First-principles data

Within r2SCAN with HSE06 band edges, Co on In's site in wurtzite InN in P63mc (with chemical potentials relative to the elements of -0.07 eV for Co and 0 eV for In) (remark: an unsure finite-size correction; not checked against measurements) is found to have a defect formation energy of the +2 charge state for E_F at the valence band edge of 0.86 eV, a defect formation energy of the +1 charge state for E_F at the valence band edge of 1.11 eV and an energy of defect formation with the Fermi level at the gap centre of 1.45 eV.
N_F in rutile MgF2 (growth conditions chosen to minimise the dopant's formation energy, chemical potentials of -1.03 eV (N) and -5.29 eV (F) referenced to the elements) was studied in r2SCAN with HSE06 band edges (remark: not checked against measurements), where its defect formation energy of the +2 charge state for E_F at the valence band edge equals -0.20 eV, its defect formation energy of the +1 charge state for E_F at the valence band edge equals 1.93 eV, its defect formation energy of the 0 charge state for E_F at the valence band edge equals 4.34 eV, its defect formation energy of the -1 charge state for E_F at the valence band edge equals 10.53 eV, its defect formation energy of the -2 charge state for E_F at the valence band edge equals 18.94 eV and its energy of defect formation with the Fermi level at the gap centre equals 4.34 eV.
Within r2SCAN with HSE06 band edges, Ce on Ti's site in rutile TiO2 in P42/mnm (in the growth that favours it most, with chemical potentials relative to the elements of -9.02 eV for Ce and -7.76 eV for Ti) (remark: not checked against measurements) is found to have a defect formation energy of the +2 charge state for E_F at the valence band edge of 1.78 eV, a defect formation energy of the 0 charge state for E_F at the valence band edge of 1.83 eV and an energy of defect formation with the Fermi level at the gap centre of 1.83 eV.
Ti_i in YAG (Y3Al5O12) in Ia-3d (chemical potentials referenced to the elemental phases) was studied in HSE06 (remark: a lower state may be missing; a hybrid suits this metal reservoir poorly; not checked against measurements), where its defect formation energy of the -2 charge state for E_F at the valence band edge equals 19.20 eV.
Within r2SCAN+rVV10 with HSE06 band edges, Hf_W in 2H-WSe2 (growth conditions chosen to minimise the dopant's formation energy, chemical potentials of -2.79 eV (Hf) and 0 eV (W) referenced to the elements) (remark: a lower state may be missing; not checked against measurements) is found to have a defect formation energy of the 0 charge state for E_F at the valence band edge of 1.66 eV.
Within r2SCAN with HSE06 band edges, N_i in rhombohedral AlF3 (dopant-favourable growth limit, μ_N − μ_N(elemental) = -1.03 eV) (remark: a lower state may be missing; the guest may have taken a host atom's site; an unsure finite-size correction; not checked against measurements) is found to have a defect formation energy of the +3 charge state for E_F at the valence band edge of 0.07 eV and a defect formation energy of the -3 charge state for E_F at the valence band edge of 31.00 eV.
Within r2SCAN with HSE06 band edges, Y_Zr in t-ZrO2 (growth conditions chosen to minimise the dopant's formation energy, chemical potentials of -8.47 eV (Y) and -8.96 eV (Zr) referenced to the elements) (remark: not checked against measurements) is found to have a defect formation energy of the -1 charge state for E_F at the valence band edge of 2.95 eV and an energy of defect formation with the Fermi level at the gap centre of 0.09 eV.
Within HSE06, Ti_La in A-type La2O3 (chemical potentials referenced to the elemental phases) (remark: an unsure finite-size correction; a hybrid suits this metal reservoir poorly; not checked against measurements) is found to have a defect formation energy of the -5 charge state for E_F at the valence band edge of 27.13 eV.